Computed values

* Bi4RuBr2 [I4/m, tetragonal], +3% biaxial strain in the (110) plane, other dimensions held: r²SCAN+D3(BJ) mean electron effective mass 0.79 electron masses